DFT results

compound	system	functional	remark	reaction energy (from the separated reactants to the adsorbed products) [eV]
clean Ru(0001)	reaction Hf(NMe2)4 → C8H23HfN4* + H* (by C-H scission; Hf(NMe2)4 = tetrakis(dimethylamido)hafnium) at a full inhibitor layer of CF3COOH (bound by CF3COOH → C2O2F3* + ½ H2; 6.3 per nm²), 1.57 nm² of surface per supercell	r2SCAN+rVV10	not checked against measurements; other bonds change too; the inhibitors move aside, over an unknown barrier	0.60